Computed values

adsorbate-free Mo(110), surface Mo atom (bonded to 10 Mo, and to Cl of the adsorbate; level with the adsorbate-free surface's top heavy atom; one of 6 alike) beside reacted SOCl2 (split into S (on Mo), O (on Mo) and 2 × Cl (on Mo)), adsorbed at an areal density of 0.89/nm² / PBEsol ΔSCF on r2SCAN+rVV10 geometries (remark: other products may be lower) / binding energy E_b of the molybdenum 3d5/2 level with respect to the Fermi energy after calibration to one experimental line: 227.73 eV / Mo 3d5/2 binding energy shift relative to the substrate peak: -0.17 eV